Computed values

| formula | symmetry | case | method | result |
|---|---|---|---|---|
| Hf15MoC16 | Im-3m | - | DFT (r2SCAN) | shear modulus 201 GPa; Young's modulus 477 GPa |
| ordered LiBiTe0.5Se1.5 | #166 | - | r2SCAN+rVV10 | volume 25.4 Å³ per atom |
| Bi2Si2O7 | C2/m | - | derived from the study of a defect (r2SCAN, against HSE06's band edges), and from the study of self-trapping (r2SCAN, with the carrier's self-interaction removed) | cost of replacing a hole by a proton -1.28 eV |
| NaMn4B4 | P42/n | - | DFT (r2SCAN) | volume 11.1 Å³ per atom |
| Ti6Fe5In2 | #65 | - | DFT (r2SCAN) | mean surface energy of the equilibrium shape 1.27 J/m²; share of the equilibrium shape on its main form of face 53 %; flatness of the equilibrium shape 2.23; elongation of the equilibrium shape 1.04; formation energy of a 5 nm particle -0.005 eV per atom |
| LiZn3InS5 | #1 | - | r2SCAN+rVV10 | bulk modulus 63 GPa |
| Rb3AsSe4 | #62 | - | DFT (r2SCAN) | shear modulus 8 GPa; Young's modulus 20 GPa |
| Mg2CdTe3 | #136 | - | r2SCAN+rVV10 | density 4.26 g/cm³; energy above competing phases 47 meV/atom; cohesive energy 2.89 eV/atom |
| AgCd4Al(BF4)4F10 | #2 | - | r2SCAN+rVV10 | density 4.17 g/cm³; energy above competing phases 42 meV/atom; cohesive energy 4.41 eV/atom |
| SrCa3Lu8O16 | Pmc21 | - | DFT (r2SCAN) | bulk modulus 129 GPa |
| LiCa3YMg3SeS7 | #160 | - | DFT (PBEsol) | bulk modulus 63 GPa |
| Er2Mg11Si | #129 | - | DFT (r2SCAN) | bulk modulus 46 GPa |
| ordered Mg0.75Zn0.25Te | #121 | (1 1 0)-oriented surface, against: water | r2SCAN+rVV10 | semilocal ionisation energy 5.95 eV; semilocal electron affinity 3.29 eV |
| Hf3Zr2Pb2B8 | #187 | - | DFT (r2SCAN) | net moment 0.00 μB per atom |
| GeSi13C14 | #143 | - | hybrid DFT (HSE06) | calculated band gap 3.17 eV |
| Hf15Ti4C16As4 | #186 | - | r2SCAN+rVV10 | energy of formation -1.00 eV per atom |